First-principles data

[rev-vdW-DF2] trigonal WMoSe2S2 (P3m1), superlattice, 4/4 stacking: formation energy per atom = -0.81 eV atom⁻¹
[GGA-PBEsol] Ni2Cu2AlIn (P3m1), 1 + 1 superlattice: ρ = 7.975 g/cm^3, mean NN distance = 2.497 Å, unit-cell parameter a = 2.774 Å, c-axis length = 12.07 Å, average nearest-neighbor distance around Al (CN = 12) = 2.642 Å, average nearest-neighbor distance around In (CN = 12) = 2.747 Å
[rev-vdW-DF2] TiReS2TeSe (P3m1), 2 + 2 superlattice: formation energy per atom = -0.63 eV atom⁻¹
[LDA] antiperovskite Mn3GaC (Pm-3m): formation energy per atom = -0.13 eV atom⁻¹
[GGA-PBEsol] LiMg (P-6m2), 3 + 3 superlattice (remark: doubtful): mean NN distance = 3.073 Å, average nearest-neighbor distance around Li (CN = 12) = 3.100 Å
[LDA] orthorhombic CsAuTe (Pmma): calculated band gap = 1.02 eV
[LDA] orthorhombic MnP (Pnma): net magnetization = 0.59 μ_B/atom [experiment: saturation moment per atom 0.6 μB (low-temperature saturation value)]
[PBEsol0] LaScLu2O6 (P3m1), 2 + 2 superlattice (remark: doubtful: the k-points may have missed a band edge, or a crossing of bands): calculated band gap = 5.27 eV